Calculated properties

Task: estimate the r2SCAN meta-GGA result for N3YZr2 (space group #139).
Answer: relative width of the superconducting gap distribution on the Fermi surface in r2SCAN, with any spin-orbit coupling correction 38 %, defect-free London length λ_L calculated with r2SCAN, including the spin-orbit correction if any 41 nm, clean-limit coherence length (r2SCAN, with any SOC correction) 85 nm, electron–phonon coupling constant times mean square phonon energy (r2SCAN, including any spin–orbit correction) 961 meV², ω_log (r2SCAN, with any SOC correction) 29.0 meV and defect-free depairing current density j_dp 71 MA/cm²